Computed values

Compound	Space group	Functional	Remark	Unit cell dimension b [angstrom]
As2O3	Fdd2	r²SCAN+D3(BJ)	doubtful	17.70